Simulation summary

## a shorted capacitor of polar (Pca21) ZrO2 (001) between Ti-ended TiN(111) electrodes, 10 cation planes thick, rock-salt TiN strained to fit the film, abrupt single-domain model, polarization counted from cubic fluorite
r2SCAN+rVV10 results
remark: not checked against measurements; a band edge is near the Fermi level in r2SCAN+rVV10, so carriers may spill into the film
zero-field OOP polarization of the mid-film geometry (ref. cubic fluorite): 48.2 μC/cm2
electric flux density D at mid-thickness of the film: 46.7 μC/cm2